PtS2 in P-3m1 by DFT-LDA => lowest zone-center optical phonon frequency (negative if imaginary) 294.4 cm-1
In3Ga2Sb4As in R3m by MACE-MPA-0 (machine-learned potential) => lowest zone-center optical phonon frequency (negative if imaginary) 27.19 cm-1
GaN in Fmm2, at 1.5 GPa by rVV10 (remark: doubtful) => lowest zone-center optical phonon frequency (negative if imaginary) -92.96 cm-1
Al2PBi in R-3m, no. 166, on the lattice of Al2PSb by SevenNet-l3i5 (machine-learned potential) => lowest zone-center optical phonon frequency (negative if imaginary) 75.23 cm-1
GeBi2Te4, 2D sheet, +0.5% biaxial strain in its plane by PET-OMAD-S (machine-learned potential) => lowest zone-center optical phonon frequency (negative if imaginary) 29.00 cm-1
CdZnSSe in P3m1, at 6 GPa by r2SCAN meta-GGA => lowest zone-center optical phonon frequency (negative if imaginary) 33.13 cm-1
ordered Hf0.5Zr0.5O2 in I41/a, no. 88, +3% biaxial strain in the (001) plane by DFT (PBEsol) => lowest zone-center optical phonon frequency (negative if imaginary) -54.73 cm-1, orientationally averaged electronic relative permittivity εr,∞ 5.419, mean long-wavelength refractive index 2.328, Δn (ne − no) -0.188
SiC in P3m1, no. 156 by GFN1-xTB (tight binding) => lowest zone-center optical phonon frequency (negative if imaginary) 184.3 cm-1
TlInP2 in R3m, no. 160 by DFT-LDA => lowest zone-center optical phonon frequency (negative if imaginary) 43.14 cm-1
CuIn2AsS2 in I-4m2, no. 119 by PET-MAD-S 1.6 (machine-learned potential) => lowest zone-center optical phonon frequency (negative if imaginary) 50.89 cm-1
ordered Na0.6Li0.4F in R-3m, no. 166 by PET-MAD-S 1.6 (machine-learned potential) => lowest zone-center optical phonon frequency (negative if imaginary) 83.42 cm-1
RuCoNiSi6 in P3m1, no. 156 by MACE-MPA-0 (machine-learned potential) => lowest zone-center optical phonon frequency (negative if imaginary) 71.97 cm-1